First-principles data

vdW-DF2 gives PCl3 adsorbed on bare Cu(111) (coverage 1.14 per nm², intact) (remark: at best metastable, as a reacted form is lower in r2SCAN+rVV10) a shortest bond from adsorbate P to surface Cu of 2.44 Å.